Computed values

We ran PBE+D3(BJ) on LaCuAl3 in I4mm (remark: doubtful: it includes the strain energy of another functional's geometry) and found that its heat of formation is -0.45 eV/atom.
When ordered Sn0.25Si0.25Ge0.5 in R3m is calculated with PET-OMAD-S (machine-learned potential), the heat of formation is 0.08 eV/atom.
When Zr2TiN3 in Immm is calculated with PBEsol, the heat of formation is -1.90 eV/atom.
When GaBP2 in P3m1 is calculated with PBE+D4 (remark: doubtful: it includes the strain energy of another functional's geometry), the heat of formation is -0.18 eV/atom.
We ran r2SCAN on TaNb3C4 in Pm-3m and found that its heat of formation is -0.71 eV/atom.
When ordered LiTa0.5Nb0.5O3 in R3 is calculated with PBEsol, the heat of formation is -2.76 eV/atom.
We ran PW91 on ordered Si1.5Ge0.5C in C222_1 (remark: doubtful: it includes the strain energy of another functional's geometry) and found that its heat of formation is 0.17 eV/atom.
We ran PBE on Ti5C2N3 in I4/mmm and found that its heat of formation is -1.47 eV/atom.
We ran PBE on MnZnSe2 in P3m1 (remark: doubtful: it includes the strain energy of another functional's geometry) and found that its heat of formation is -0.53 eV/atom.
We ran PBE on a freestanding sheet of ordered HfTe0.75Se1.25 and found that its heat of formation is -1.14 eV/atom.
When a freestanding sheet of ordered GaTe0.5S0.5 in R3m (number of layers: 1) is calculated with PET-OMat-S+D3(BJ) (machine-learned potential), the heat of formation is -0.38 eV/atom.
We ran MACE-MPA-0 (machine-learned potential) on LiC6 in P6/mmm and found that its heat of formation is -0.12 eV/atom.
When CoFe in Cmmm is calculated with PBE, the heat of formation is -0.01 eV/atom.
We ran MACE-MPA-0 (machine-learned potential) on a freestanding sheet of MnFeP2S6 in C2 (number of layers: 1) (remark: doubtful: it includes the strain energy of another functional's geometry) and found that its heat of formation is -0.33 eV/atom.
When NbSi6C7 in R3m is calculated with r2SCAN, the heat of formation is -0.22 eV/atom.
When La2PdPt3Ga3Al3 in P3m1 is calculated with revTPSS (remark: doubtful: it includes the strain energy of another functional's geometry), the heat of formation is -0.90 eV/atom.